Simulation summary

When Al15Mg8AgO32 in R-3m is calculated with DFT-r2SCAN (remark: the magnetic order is undecided), the max. atomic moment is 0.76 μ_B, the net magnetization is 0.04 T and the energy of the lowest non-ferromagnetic order relative to the ferromagnetic state is 0.0 meV per magnetic atom.

When Nb4N5 in I4/m is calculated with r2SCAN+rVV10, the compression modulus is 295 GPa.

We ran DFT-r2SCAN on Zr3MgC2 (0001) in P6_3/mmc and found that its r²SCAN adsorption energy of F is -3.278 eV.

We ran r2SCAN+rVV10 on a S interstitial in VTe4 in P4/mcc and found that its single-atom sulfur binding energy in the host is -1.42 eV, its volume change on inserting one S atom is 13.8 Å³ and its difference in total cell magnetic moment (with minus without one interstitial S atom) is 2.54 μ_B.